Simulation summary

(110)-oriented BaTiO3/BaZrO3 perovskite superlattice, 1 + 1 cation planes per period, cell relaxed to zero stress, P4mm | r2SCAN+rVV10 (remark: not checked against measurements) | mean bond distance around Ba: 2.899 Å | minimum Ba bond distance d_min: 2.861 Å | Ba-site ECoN: 11.9 | maximum atomic displacement of Ba relative to its ideal position: 0.09 Å | mean bond distance around Zr: 2.097 Å | minimum Zr bond distance d_min: 2.074 Å